Cs7TaO6 in Ibam was studied in r²SCAN+rVV10, where its volume equals 27.2 Å³ per atom.